Calculated properties

Within r2SCAN+rVV10, VLiF₃ in R3̄ is found to have a D_calc of 3.65 g/cm³ and an atomization energy per atom of 4.93 eV per atom. Within r2SCAN+rVV10, LuAgZnTe3 in R3m is found to have a D_calc of 6.84 g/cm³, an energy relative to the most stable decomposition products of 32 meV atom⁻¹ and an atomization energy per atom of 3.64 eV per atom.